monoclinic HfO2, hafnium-site arsenic (AsHf), net spin 1 μB at charge -4 and 0 μB at charge -5 by r²SCAN (remark: it has rearranged away from the named sites; one charge is never the lowest (negative U); the host also self-traps holes; such values missed their lab check) → PL band width W(0 K) for hole capture by the -5 state 0.44 eV